{"compound": "amorphous phase of InGaZnO4 (3 K/ps quench)", "system": "O atom (bonded to 2 In and 1 Ga; 3.17 Å from the defect) at interstitial H (charge +1; as a hydroxyl; nearest metals Ga at 2.5 Å, Ga at 2.5 Å, In at 2.7 Å, In at 2.7 Å and In at 3.0 Å)", "method": "LAK on r²SCAN geometries", "remark": "such values missed their lab check; a learned potential made the glass", "C_Q(¹⁷O) [MHz]": 5.33}